Computed values

1. a free-standing (110) film of 9 cation layers cut from rock salt (Fm-3m) GaN, bare: r²SCAN+rVV10 (remark: not checked against measurements) energy difference between the parent bulk and wurtzite (P63mc), parent minus wurtzite 867.8 meV per cation